DFT results

1. ScHf$_{6}$N$_{8}$ [Fm-3m], argon at an interstitial site: r²SCAN interstitial argon binding energy -6.62 eV, ΔV on adding one Ar atom 12.6 Å^3, net spin moment change of the simulation cell after inserting one argon atom 0.00 Bohr magnetons
2. Nb$_{5}$N$_{6}$ [P6$_{3}$/mcm], argon at an interstitial site: r²SCAN interstitial argon binding energy -7.05 eV, ΔV on adding one Ar atom 15.0 Å^3, net spin moment change of the simulation cell after inserting one argon atom 0.00 Bohr magnetons